Within HSE06+D3(BJ), a selenium atom occupying a chlorine lattice site in As2Cl2Hg3 (#2) (substituted fraction x = 1/10) (remark: doubtful) is found to have a ΔE_sub of 1.35 eV.

A scandium atom occupying a tungsten lattice site in wolframite-type MgO4W (substituted fraction x = 1/4) was studied in r²SCAN, where its ΔE_sub equals 3.77 eV.

Co substituting for Zn in chalcopyrite ZnGeP2 (I-42d) (1 in 8) was studied in SevenNet-0+D3(BJ) (machine-learned potential), where its ΔE_sub equals 0.21 eV.

Pb substituting for Mg in MgAu3Cu (C2/c) (1 in 6) was studied in r²SCAN, where its ΔE_sub equals 1.83 eV.

Within HSE06, F substituting for O (next to 1 Ga and 3 Sn) in CuSn2GaO4 (C2/m) (1 in 16) (remark: doubtful: it includes the strain energy of another functional's geometry) is found to have a ΔE_sub of 0.37 eV.

Within PET-OMat-S (machine-learned potential), a lithium atom occupying an iridium lattice site in IrMo3 (#223) (substituted fraction x = 1/8) is found to have a ΔE_sub of 1.51 eV.

Zr substituting for Ti (14-fold site) in Ti10Sn7 (P-31m) (1 in 20) was studied in HSE06 (remark: doubtful: it includes the strain energy of another functional's geometry), where its ΔE_sub equals -0.15 eV.

Within HSE06, Rb substituting for Cs in CsNO2 (P3121) (1 in 9) (remark: doubtful: it includes the strain energy of another functional's geometry) is found to have a ΔE_sub of 0.10 eV.

Within MACE-MPA-0 (machine-learned potential), an oxygen atom occupying a nitrogen lattice site in Hf4N2SZn (#187) (substituted fraction x = 1/8) is found to have a ΔE_sub of -1.09 eV.

Within r2SCAN+D3(BJ)-ATM+SOC, a platinum atom occupying a mercury lattice site in Cu2HgS4Si (#31) (substituted fraction x = 1/4) (remark: doubtful: it includes the strain energy of another functional's geometry) is found to have a ΔE_sub of 1.24 eV.

Within TM, a tin atom occupying an indium lattice site in In2RuY6 (#157) (substituted fraction x = 1/6) (remark: doubtful: it includes the strain energy of another functional's geometry) is found to have a ΔE_sub of -1.04 eV.

Within r²SCAN, a rhodium atom occupying a silicon lattice site in C40 Si2W (substituted fraction x = 1/18) is found to have a ΔE_sub of 0.22 eV.